Formula & Symmetry & Method & Result \\
\hline
LaCo₂Al₉ & I4₁/amd & r²SCAN & mean Bader basin volume (La) 22.3 Å³; mean Bader basin volume (Co) 26.3 Å³; mean Bader basin volume (Al) 12.9 Å³ \\
CaNiGe₂Si & I4mm & r²SCAN & mean Bader basin volume (Ca) 13.3 Å³; mean Bader basin volume (Ni) 15.6 Å³; mean Bader basin volume (Ge) 19.2 Å³; mean Bader basin volume (Si) 19.4 Å³ \\
C₆H₈GdNO₉S & P1̄ & r2SCAN+rVV10 & mean Bader basin volume (N) 14.1 Å³; mean Bader basin volume (H) 3.3 Å³; mean Bader basin volume (Gd) 13.7 Å³; mean Bader basin volume (C) 9.2 Å³; mean Bader basin volume (O) 15.6 Å³; mean Bader basin volume (S) 3.5 Å³ \\
Fr2PuO3 & Cmc21 & r2SCAN+U & mean Bader basin volume (Fr) 38.5 Å³; mean Bader basin volume (Pu) 18.9 Å³; mean Bader basin volume (O) 18.1 Å³ \\
SrPd₆Ge₄ & P6̄m2 & r²SCAN & mean Bader basin volume (Sr) 17.2 Å³; mean Bader basin volume (Pd) 17.7 Å³; mean Bader basin volume (Ge) 15.4 Å³ \\
Ni₆InSb & Pmm2 & r²SCAN & mean Bader basin volume (Ni) 11.6 Å³; mean Bader basin volume (In) 14.4 Å³; mean Bader basin volume (Sb) 16.4 Å³ \\
LaNi₂B₂C & I4/mmm & r²SCAN & mean Bader basin volume (La) 18.2 Å³; mean Bader basin volume (Ni) 12.1 Å³; mean Bader basin volume (B) 6.8 Å³; mean Bader basin volume (C) 13.8 Å³ \\
InCrSnCl6 & P312 & r2SCAN+U+rVV10 & mean Bader basin volume (In) 30.4 Å³; mean Bader basin volume (Cr) 9.3 Å³; mean Bader basin volume (Sn) 22.8 Å³; mean Bader basin volume (Cl) 31.5 Å³ \\
CaMg₅Ag₆ & Immm & r²SCAN & mean Bader basin volume (Ca) 13.2 Å³; mean Bader basin volume (Mg) 6.8 Å³; mean Bader basin volume (Ag) 30.6 Å³ \\
ThCo₂GeC & Cmcm & r²SCAN & mean Bader basin volume (Th) 19.5 Å³; mean Bader basin volume (Co) 12.5 Å³; mean Bader basin volume (Ge) 16.8 Å³; mean Bader basin volume (C) 11.9 Å³ \\
CuZnSn & F4̄3m & r²SCAN & mean Bader basin volume (Cu) 15.3 Å³; mean Bader basin volume (Zn) 15.5 Å³; mean Bader basin volume (Sn) 23.2 Å³ \\
Mg5BiSb2 & Immm & r2SCAN+rVV10 & mean Bader basin volume (Mg) 8.6 Å³; mean Bader basin volume (Bi) 55.2 Å³; mean Bader basin volume (Sb) 51.4 Å³ \\
Y₂FeAl₃ & P6₃/mmc & r²SCAN & mean Bader basin volume (Y) 16.7 Å³; mean Bader basin volume (Fe) 21.8 Å³; mean Bader basin volume (Al) 20.5 Å³ \\
AlW3O8 & P-1 & r2SCAN+U & mean Bader basin volume (Al) 3.2 Å³; mean Bader basin volume (W) 10.4 Å³; mean Bader basin volume (O) 11.7 Å³ \\
Sc₂VTe₄ & Cm & r2SCAN+rVV10 & mean Bader basin volume (Sc) 11.7 Å³; mean Bader basin volume (V) 13.4 Å³; mean Bader basin volume (Te) 38.8 Å³ \\
MnPd₉Cu₂ & P4/mmm & r²SCAN & mean Bader basin volume (Mn) 10.6 Å³; mean Bader basin volume (Pd) 15.5 Å³; mean Bader basin volume (Cu) 11.2 Å³ \\